When the Y4ZnAl3 (110) surface (No. 123) (7.5 Å film) is calculated with r2SCAN, the surface energy is 1.20 J/m^2.
When the (110) surface of WAlO4 (C2/m) (4.8 Å film) is calculated with r2SCAN, the surface energy is 1.48 J/m^2.
We ran r²SCAN+rVV10 on the Rh2Zn (001) surface (No. 139) (10.9 Å film) (remark: doubtful: it includes the strain energy of another functional's geometry) and found that its surface energy is 3.13 J/m^2.
When the La3Pt2NiZnSn2 (010) surface (No. 38) (12.9 Å film) is calculated with HSE06 (remark: doubtful: it includes the strain energy of another functional's geometry), the surface energy is 1.04 J/m^2.
When the Cs2Se (010) surface (No. 43) (9.6 Å film) is calculated with LDA (remark: doubtful: it includes the strain energy of another functional's geometry), the surface energy is 0.13 J/m^2.
When the PuGe3 (111) surface (No. 221) (9.7 Å film) is calculated with r2SCAN (remark: not the ground state; doubtful: it includes the strain energy of another functional's geometry), the surface energy is 0.77 J/m^2.
When the (11-20) surface of YTlSeTe (P-6m2) (8.4 Å film) is calculated with r2SCAN, the surface energy is 0.50 J/m^2.
When the Bi3SbTe2 (010) surface (No. 15) (13.9 Å film) is calculated with vdW-DF-cx (remark: doubtful: it includes the strain energy of another functional's geometry), the surface energy is 0.47 J/m^2.
When the La2AuZnSi2 (11-20) surface (No. 187) (10.6 Å film) is calculated with HSEsol (remark: doubtful: it includes the strain energy of another functional's geometry), the surface energy is 1.40 J/m^2.
When the CsHgBrI2 (100) surface (No. 11) (7.8 Å film) is calculated with HSE06, the surface energy is 0.04 J/m^2.
We ran HSE06 on the (11-20) surface of Ti2WMoC4 (R3m) (6.1 Å film) (remark: doubtful: it includes the strain energy of another functional's geometry) and found that its surface energy is 3.00 J/m^2.
When the SrCu3Ge2 (100) surface (No. 12) (7.1 Å film) is calculated with MACE-MPA-0 (machine-learned potential), the surface energy is 0.87 J/m^2.
We ran HSE06 on the ordered Mg0.4Cd0.6Se0.4Te0.6 (100) surface (No. 119) (8.9 Å film) and found that its surface energy is 0.30 J/m^2.
We ran r2SCAN on the TiMnSb (100) surface (No. 129) (4.1 Å film) (remark: doubtful: it includes the strain energy of another functional's geometry) and found that its surface energy is 1.61 J/m^2.
We ran SevenNet-l3i5 (machine-learned potential) on the ScSb (11-20) surface (No. 194) (6.1 Å film) and found that its surface energy is 1.04 J/m^2.
When the Mg4In2N (110) surface (No. 141) (7.7 Å film) is calculated with HSE06 (remark: doubtful: it includes the strain energy of another functional's geometry), the surface energy is 1.00 J/m^2.
When the RbTlAu2I4 (010) surface (No. 23) (4.3 Å film) is calculated with r²SCAN+rVV10, the surface energy is 0.21 J/m^2.
When the ordered In0.4Al0.6P0.8Sb0.2 (11-20) surface (No. 160) (8.2 Å film) is calculated with HSE06, the surface energy is 0.67 J/m^2.
When the Ba2ThAg2Se5 (100) surface (No. 12) (19.0 Å film) is calculated with vdW-DF2 (remark: doubtful: it includes the strain energy of another functional's geometry), the surface energy is 0.57 J/m^2.
When the (001) surface of Fe3Co2Ni7 (C2) (6.0 Å film) is calculated with SevenNet-0 (machine-learned potential), the surface energy is 1.82 J/m^2.
When the LuCoH3 (100) surface (No. 63) (7.1 Å film) is calculated with WC (remark: doubtful: it includes the strain energy of another functional's geometry), the surface energy is 1.83 J/m^2.
We ran HSE03 on the Ta4Mo3 (0001) surface (No. 166) (13.1 Å film) (remark: doubtful: it includes the strain energy of another functional's geometry) and found that its surface energy is 3.06 J/m^2.
We ran HSEsol on the Pt5In (100) surface (No. 12) (9.2 Å film) (remark: doubtful: it includes the strain energy of another functional's geometry) and found that its surface energy is 1.71 J/m^2.
When the AuSn2 (001) surface (No. 15) (6.4 Å film) is calculated with PET-OMAD-S (machine-learned potential), the surface energy is 0.63 J/m^2.